PET-OMAD-S (machine-learned potential) gives NiSnAs2 [R3m] (+2% uniaxial strain along [11-20], other dimensions held) a strain energy of 2.890 meV/atom and a stress along the uniaxial loading direction (positive for tension) of 2.040 GPa. GFN1-xTB (tight binding) gives HfN<sub>5</sub>Ti<sub>2</sub>V<sub>2</sub> [No. 71] ([100]–[001] shear strain: +3%) a strain energy of 0.989 meV/atom and a τ of 1.303 GPa. DFT (PBEsol) gives PbSe<sub>2</sub>Te<sub>2</sub>Zn<sub>3</sub> [No. 8] (+2.4% biaxial strain parallel to (010), zero out-of-plane strain) a strain energy of 8.353 meV/atom and an avg. in-plane stress (+ = tension) of 2.040 GPa. MACE-MPA-0 (machine-learned potential) predicts that Ni2AsBr [P-4m2] (+3.6% uniaxial strain along [100]) has a strain energy of 4.389 meV/atom and a stress along the uniaxial loading direction (positive for tension) of 2.028 GPa.